Calculated properties

compound, space group, theory, remark, ΔH_f [eV per atom]
tetragonal Au1 Pd4 Zn5, #123, MS-B86bl, doubtful: it includes the strain energy of another functional's geometry, -0.5